At the r2SCAN+SOC level, tetragonal Sc5Sb4Te in I4/m (remark: doubtful: it includes the strain energy of another functional's geometry) shows a formation enthalpy of -1.2 eV/atom.
According to MS-PBEl, tetragonal Ba2Mg2As2O in I4/mmm (remark: doubtful: it includes the strain energy of another functional's geometry) has a formation enthalpy of -1.5 eV/atom.
According to rev-vdW-DF2, hexagonal TiMoS2Te2 in P-6m2 has a formation enthalpy of -0.8 eV/atom.
According to HSE, trigonal CdZn2O3 in P3m1 has a formation enthalpy of -1.3 eV/atom.
At the WC level, Ba2CdSb2 in Cmc21 shows a formation enthalpy of -0.9 eV/atom.
According to LDA, orthorhombic CdPbMg2O4 in Pmm2 (remark: doubtful: it includes the strain energy of another functional's geometry) has a formation enthalpy of -1.9 eV/atom.
At the GGA-PBEsol level, orthorhombic GePb5C5Sn in Pmm2 shows a formation enthalpy of 1.2 eV/atom.
At the GGA-PBEsol level, monoclinic SrCaIr2O6 in C2/m (remark: doubtful) shows a formation enthalpy of -1.7 eV/atom.
According to r2SCAN+SOC, orthorhombic Ca3Zn3Hg in Imm2 (remark: doubtful: it includes the strain energy of another functional's geometry) has a formation enthalpy of -0.3 eV/atom.
At the HSE level, Pt2PbSi2 in P63/mmc shows a formation enthalpy of -0.5 eV/atom.
At the PET-OMAD-S (machine-learned potential) level, Al5P4As in R-3m shows a formation enthalpy of -0.3 eV/atom.
According to MACE-MPA-0 (machine-learned potential), tetragonal SrRu2Ga2 in I4/mmm has a formation enthalpy of -0.2 eV/atom.